A Co-for-Mg substitution (CoMg) in ordered Mg₀.₇₅Zn₀.₂₅O (P4̄3m, No. 215) was studied in r2SCAN with HSE06 band edges (remark: further charges may be stable), where its unpaired electrons (charge +2) equals 5, its unpaired electrons (charge +1) equals 4 and its unpaired electrons (charge 0) equals 3. Within r2SCAN+rVV10, CdI₆Pb₂ (P3̄1m, No. 162) is found to have a calculated least direct gap with spin-orbit coupling of 2.19 eV. Within HSE06, CdHg₂MgTe₄(110) surface (I4̄2m, No. 121) (MgCdTe₂-terminated, with Hg₂Te₂ beneath, from the bulk band edges) is found to have an ionization potential of 5.54 eV. A Mg-for-Na substitution (MgNa) in CsNaO₃Ti (Cmcm, No. 63) was studied in r2SCAN with HSE06 band edges (remark: further charges may be stable), where its unpaired electrons (charge +1) equals 0.00 and its unpaired electrons (charge 0) equals 1.